[r2SCAN ΔSCF on r2SCAN+rVV10 geometries] dried amorphous SiO2, with strained, exposed Si and 1.4 free OH per nm², N atom (in C3H8N; bonded to 2 C, and to Si of the surface) of reacted Zr(NEtMe)4 (split into C9H24N3Zr (on O and Si) and C3H8N (on Si)), coverage 0.69 per nm² (remark: not checked against measurements; one small patch, and a learned potential made the glass; the surface is metastable, as it has a lower form; other products may be lower): N 1s core-level shift (CLS) referenced to N bonded to 2 C and Zr in a free Zr(NMeEt)4 molecule = 0.62 eV, initial-state part of the N 1s shift (relative to N bonded to 2 C and Zr in gaseous Zr(NEtMe)4) = 0.71 eV, final-state (screening) part of the N 1s shift (relative to N bonded to 2 C and Zr in gaseous Zr(NEtMe)4) = -0.09 eV
[HSE06 ΔSCF on r2SCAN geometries] wurtzite AlN, C_Al, charge -1, atom: N with 1 C at 1.59 Å and 3 Al at 1.91 to 1.93 Å, 1.6 Å from the defect (remark: such values missed their lab check): N 1s binding energy shift with respect to the pristine bulk = 0.13 eV
[HSE06 ΔSCF on r2SCAN+rVV10 geometries] hydroxylated monoclinic HfO2(-111), with 2.3 terminal OH and 2.3 bridging OH per nm², N atom (in C8H20HfN2; bonded to 2 C and Hf) of the adsorbed product of the step O-H* + O-Hf(NEt2)3* → (O)2Hf(NEt2)2* + HNEt2 (earlier: Hf(NEt2)4 binds at O-H and loses NEt2 as HNEt2), coverage 0.76 per nm² (remark: not checked against measurements; the product may have lower forms): core-level N 1s binding-energy shift (relative to N bonded to 2 C and Hf in gaseous Hf(NEt2)4) = -0.12 eV
[HSE06 ΔSCF] SiO₂ with an underlying Si₃N₄ layer, N atom (bonded to 4 Si at 1.74 to 2.02 Å; 2.4 Å from the defect's centre; 6.1 Å into the amorphous Si3N4 from the interface) at an N vacancy (charge -3; 4.6 Å into the amorphous Si3N4 from the interface) in a stack (remark: atoms' shifts narrowly missed their lab check; one small model of the interface; atoms move off their sites): ΔBE(N 1s) vs. the interior mean of defect-free amorphous Si₃N₄ = -1.88 eV
[r2SCAN ΔSCF on r2SCAN+rVV10 geometries] p(2×2) asymmetric-dimer reconstruction of clean Si(100), N atom (bonded to 2 C and Ta; one of 3 alike) of intact adsorbed Ta(NMe2)5, surface concentration Γ = 0.85 nm⁻² (remark: not checked against measurements; partly dissociated, with a bond stretched by over 18%; at best metastable, as a reacted form is lower; less sure, as electrons probably drifted into a level that the hole pulls down): core-level N 1s binding-energy shift (relative to N bonded to 2 C and Ta in gaseous Ta(NMe2)5, 1.45, 1.45 and 2.04 Å from its heavy neighbours) = 2.01 eV, final-state (screening) part of the N 1s shift (relative to N bonded to 2 C and Ta in gaseous Ta(NMe2)5, 1.45, 1.45 and 2.04 Å from its heavy neighbours) = -1.59 eV
[HSE06 ΔSCF on r2SCAN geometries] beta-Si₃N₄, Va_Si, charge -4, atom: N with 2 Si at 1.58 to 1.59 Å, 1.6 Å from the defect (remark: such values missed their lab check): N 1s binding energy shift with respect to the corresponding site in the pristine bulk = -4.77 eV, N 1s core-level binding energy shift relative to the average over N sites in the perfect crystal = -5.07 eV
[PBEsol ΔSCF on r2SCAN+rVV10 geometries] bare TiN(100), N atom (bonded to 2 N, and to Ti of the surface) of intact adsorbed benzotriazole, coverage 0.86 per nm² (remark: not checked against measurements): core-level N 1s binding-energy shift (relative to N bonded to 2 N in gaseous benzotriazole, after adding the adsorbate-free surface's work function) = -3.43 eV
[HSE06 ΔSCF on r2SCAN+rVV10 geometries] amorphous InGaZnO₄ surface at a coverage of 6.9 OH per nm², N atom (bonded to 3 H, and to Ga of the surface; donating an H bond to O) of intact adsorbed NH3, surface concentration Γ = 0.86 nm⁻² (remark: not checked against measurements; one small patch, and a learned potential made the glass; the surface is metastable, as it has a lower form): ΔBE(N 1s) vs. gas-phase NH₃ (reference N bonded to 3 H) = -0.08 eV
[HSE06 ΔSCF] Al₀.₂₅Ga₀.₇₅N capped with Si₃N₄ on its polar surfaces, N atom (bonded to 3 Si at 1.69 to 1.83 Å; 2.6 Å from the defect's centre; 5.1 Å into the amorphous Si3N4 from the interface at the metal face (0001) of Al0.25Ga0.75N) at an N dangling bond (backed by two Si) (charge 0; spin moment 1 μB; 3.3 Å into the amorphous Si3N4 from the interface at the metal face (0001) of Al0.25Ga0.75N) in a stack (remark: atoms' shifts narrowly missed their lab check; one small model of the interface; the mean of any spin-split line; includes this model's interface dipole): EB(N 1s) − ⟨EB⟩(N 1s inside defect-free Al₀.₂₅Ga₀.₇₅N) = 0.11 eV
[r2SCAN ΔSCF on r2SCAN+rVV10 geometries] pristine α-Al₂O₃(0001), N atom (bonded to 2 C and Zr, and to Al of the surface; one of 2 alike) of intact adsorbed ZrCp(NMe2)3, surface concentration Γ = 0.73 nm⁻² (remark: not checked against measurements; partly dissociated, with a bond stretched by over 18%; at best metastable, as a reacted form is lower): nitrogen 1s binding energy minus that of nitrogen bonded to 2 carbon atoms and one zirconium atom in gaseous ZrCp(NMe2)3 = 0.40 eV, initial-state part of the N 1s shift (relative to N bonded to 2 C and Zr in gaseous ZrCp(NMe2)3) = 1.01 eV, final-state (screening) part of the N 1s shift (relative to N bonded to 2 C and Zr in gaseous ZrCp(NMe2)3) = -0.61 eV
[r2SCAN ΔSCF] a-HfO₂ between two TiN(001) contacts (5.2 extra O/nm²), N atom (bonded to 5 Ti at 2.01 to 2.12 Å; 3.0 Å from the defect's centre; 2.2 Å into the electrode from the electrode's outer plane) at F on N's site (in the electrode's outer plane) in a stack (remark: atoms' shifts narrowly missed their lab check; one small model of the interface; the stack has a lower, rebuilt form; includes a wider rearrangement of the stack; atoms move off their sites): N 1s binding energy shift with respect to the same atom without the defect = -0.45 eV
[RPBE ΔSCF on r2SCAN+rVV10 geometries] 0.5 ML O(3-fold hollow)/Mo(110)-(2×1), N atom (in NH2; bonded to 2 H, and to 2 Mo of the surface) of the adsorbed product of the step NH3 → NH2* + H* (NH3 dissociates at a bond to H), surface concentration Γ = 0.89 nm⁻² (remark: not checked against measurements; the product may have lower forms): ΔEB(N 1s) relative to N bound to 3 H in NH₃(g), with the adsorbate-free work function φ added to the Fermi-referenced EB = -2.57 eV
[PBEsol ΔSCF on HSE06 geometries] nitrided SiO2 on Si(001), N atom (bonded to 3 Si at 1.73 to 1.76 Å; 3.7 Å from the defect's centre; 0.3 Å into the amorphous SiO2 from the interface) at a regular Si-Si bond with added 2 F (charge 0; 1.3 Å into the Si from the interface) in a stack (remark: atoms' shifts narrowly missed their lab check; one small model of the interface): N 1s binding energy shift with respect to the same atom without the defect = 0.14 eV, initial-state contribution to the N 1s core-level shift relative to the same atom without the defect = -0.01 eV, final-state contribution to the N 1s core-level shift relative to the same atom without the defect = 0.15 eV
[r2SCAN ΔSCF] wurtzite GaN (P6₃mc, #186), As_N–Va_N complex, charge +3, atom: N with 4 Ga at 1.88 to 2.05 Å, 3.2 Å from the defect (remark: such values missed their lab check): N 1s binding energy shift with respect to the pristine bulk = 1.33 eV, initial-state contribution to the N 1s core-level shift relative to the perfect crystal = 1.50 eV, final-state contribution to the N 1s core-level shift relative to the perfect crystal = -0.17 eV
[HSE06 ΔSCF on r2SCAN+rVV10 geometries] hydroxylated anatase TiO2(001), with 4.7 terminal OH per nm², N atom (in C11H24HfN3; bonded to H, 2 C and Hf) of reacted HfCp(NMe2)3 (turned into C11H24HfN3 (with H from the slab, on O)), coverage 0.78 per nm² (remark: not checked against measurements; the real surface's full reconstruction is left out; other products may be lower): ΔBE(N 1s) vs. N bonded to 2 C and 1 Hf in HfCp(NMe2)3(g) = 2.20 eV
[r2SCAN ΔSCF on r2SCAN+rVV10 geometries] pristine tungsten (110) substrate, N atom (in C6H18HfN3; bonded to 2 C and Hf, and to W of the surface; one of 2 alike) of the adsorbed product of the step Hf(NMe2)4 → Hf(NMe2)3* + NMe2*, surface concentration Γ = 0.88 nm⁻² (remark: not checked against measurements; the product may have lower forms): N 1s core-level shift relative to N bonded to 2 C and Hf in gas-phase Hf(NMe2)4 (adsorbate-free surface's work function added) = 0.61 eV, initial-state contribution to the N 1s core-level shift relative to N bonded to 2 C and Hf in gas-phase Hf(NMe2)4, with the work function of the adsorbate-free surface added = 2.82 eV, final-state (screening) part of the N 1s shift (relative to N bonded to 2 C and Hf in gaseous Hf(NMe2)4, after adding the adsorbate-free surface's work function) = -2.21 eV